Q: What does ωB97M-V/SMD//B3LYP-D4 give for the aqueous cleavage of the W-O bond of WO2(OH)-OWO2OH (a cluster model of WO3) by HF2⁻ with NH4⁺ (3 further explicit waters, etchant at 1 mol/L, its parts already together, a path on which the metal first binds the new group) (remark: this method missed its lab check; the vibrations don't confirm a saddle; the metal has fewer neighbors than in many solids, so may react far more easily than its film; the metal may hold too few waters; ωB97M-V's barriers on metals are below measured ones; forms with a further bridge, which can be much lower, were left out)?
A: The gas-phase electronic energy component of the Gibbs free energy of activation at 25 °C is 127.4 kJ/mol, the continuum solvation contribution to ΔG‡ at 25 °C is -60.9 kJ/mol, the zero-point correction to the Gibbs free energy barrier at 25 °C is -7.0 kJ/mol, the ΔH_therm contribution to ΔG‡(25 °C) is 0.5 kJ/mol and the -TΔS term in the Gibbs free energy barrier at 25 °C is -4.9 kJ/mol.

Q: What does ωB97M-V/SMD//B3LYP-D4 give for acid-mediated hydrolysis of the silicon–chlorine bond by aqueous H₃O⁺ on a halogen-etched silicon surface modeled as a Si(SiH₃)₃–Cl cluster (1 further explicit water, etchant at 1 mol/L, direct path with no adduct) (remark: this method missed its lab check; rough, as its top isn't a saddle; with so few waters the barrier may be far off)?
A: The gas-phase electronic energy component of the Gibbs free energy of activation at 25 °C is 85.7 kJ/mol, the continuum solvation contribution to ΔG‡ at 25 °C is -20.2 kJ/mol, the zero-point correction to the Gibbs free energy barrier at 25 °C is 6.0 kJ/mol, the ΔH_therm contribution to ΔG‡(25 °C) is -0.5 kJ/mol and the -TΔS term in the Gibbs free energy barrier at 25 °C is 45.0 kJ/mol.

Q: What does ωB97M-V/SMD//B3LYP-D4 give for Si–Si bond breaking by F⁻ attack on SiH(SiH₃)₂-SiH₃ in water (cluster model for Si) (with 6 extra water molecules treated explicitly, 1 mol L⁻¹ etchant, direct pathway involving no adduct) (remark: this method missed its lab check)?
A: The gas-phase electronic energy component of the Gibbs free energy of activation at 25 °C is 9.6 kJ/mol, the continuum solvation contribution to ΔG‡ at 25 °C is 68.2 kJ/mol, the zero-point correction to the Gibbs free energy barrier at 25 °C is -13.7 kJ/mol, the ΔH_therm contribution to ΔG‡(25 °C) is 2.5 kJ/mol and the -TΔS term in the Gibbs free energy barrier at 25 °C is 47.8 kJ/mol.

Task: estimate the ωB97M-V/SMD//B3LYP-D4 result for the two-HF pathway for Si–N cleavage of the silicon nitride model cluster Si(NH₂)(OH)₂-NHSiH₃ in water (associative reaction path, 1 M etchant as a preformed complex, 3 added explicit waters) (remark: this method missed its lab check; probably overstates the barrier, as another protonated group would leave first; ωB97M-V's Si-N barriers are far below those from measured etch rates).
Answer: gas-phase electronic energy component of the Gibbs free energy of activation at 25 °C 67.7 kJ/mol, continuum solvation contribution to ΔG‡ at 25 °C -37.9 kJ/mol, zero-point correction to the Gibbs free energy barrier at 25 °C -5.7 kJ/mol, ΔH_therm contribution to ΔG‡(25 °C) -4.2 kJ/mol and -TΔS term in the Gibbs free energy barrier at 25 °C 9.8 kJ/mol

Task: estimate the ωB97M-V/SMD//B3LYP-D4 result for the reaction of Si(SiH₃)F₂-H with H₃O⁺ in water that cleaves the Si-H bond by acid hydrolysis (cluster model of silicon) (explicit solvation by 3 further H2O, 1 mol dm⁻³ etchant, by an associative mechanism) (remark: this method missed its lab check; probably too high, as the hydronium must stay beside the bond).
Answer: gas-phase electronic energy component of the Gibbs free energy of activation at 25 °C 126.3 kJ/mol, continuum solvation contribution to ΔG‡ at 25 °C -83.0 kJ/mol, zero-point correction to the Gibbs free energy barrier at 25 °C 1.7 kJ/mol, ΔH_therm contribution to ΔG‡(25 °C) -5.6 kJ/mol and -TΔS term in the Gibbs free energy barrier at 25 °C 62.6 kJ/mol

Task: estimate the ωB97M-V/SMD//B3LYP-D4 result for Ge-O bond breaking in the cluster Ge(GeH₃)₂(OH)-OGeH₃, modelling the native oxide of germanium, by HCl in aqueous solution (associative reaction path, 1 M etchant as a preformed complex, 3 added explicit waters) (remark: this method missed its lab check).
Answer: gas-phase electronic energy component of the Gibbs free energy of activation at 25 °C -86.0 kJ/mol, continuum solvation contribution to ΔG‡ at 25 °C 47.4 kJ/mol, zero-point correction to the Gibbs free energy barrier at 25 °C 2.5 kJ/mol, ΔH_therm contribution to ΔG‡(25 °C) 1.3 kJ/mol and -TΔS term in the Gibbs free energy barrier at 25 °C 52.8 kJ/mol

Q: What does ωB97M-V/SMD//B3LYP-D4 give for the aqueous cleavage of the In-O bond of In(OH)2(H2O)-OZn(OH)(H2O)2 (a cluster model of an oxide of In, Ga, Zn or Sn, such as IGZO or ITO) by acid hydrolysis with H3O⁺ (3 further explicit waters, etchant at 1 mol/L, hydrolysis) (remark: this method missed its lab check; the metal has fewer neighbors than in many solids, so may react far more easily than its film; the metal may hold too few waters; ωB97M-V's barriers on metals are below measured ones; forms with a further bridge, which can be much lower, were left out)?
A: The gas-phase electronic energy component of the Gibbs free energy of activation at 25 °C is 15.8 kJ/mol, the continuum solvation contribution to ΔG‡ at 25 °C is 20.3 kJ/mol and the zero-point correction to the Gibbs free energy barrier at 25 °C is -1.4 kJ/mol.

Task: estimate the ωB97M-V/SMD//B3LYP-D4 result for the aqueous cleavage of the Si-H bond of Si-H on the dimer of a nine-atom cage cut from Si(100) and capped with H (a cluster model of silicon) by HF2⁻ with NH4⁺ (associative reaction path, 1 M etchant as a preformed complex, 3 added explicit waters) (remark: this method missed its lab check).
Answer: gas-phase electronic energy component of the Gibbs free energy of activation at 25 °C 73.3 kJ/mol, continuum solvation contribution to ΔG‡ at 25 °C -2.3 kJ/mol, zero-point correction to the Gibbs free energy barrier at 25 °C -4.9 kJ/mol, ΔH_therm contribution to ΔG‡(25 °C) 3.4 kJ/mol and -TΔS term in the Gibbs free energy barrier at 25 °C 48.1 kJ/mol